First-principles data

WC-type tantalum(IV) carbide [#187], at 3 GPa
functional: DFT (r2SCAN)
calculated bandgap energy: 0.00 eV

Zn4InAlO7 [P63/mmc]
functional: SevenNet-0 (machine-learned potential)
compression modulus: 148 GPa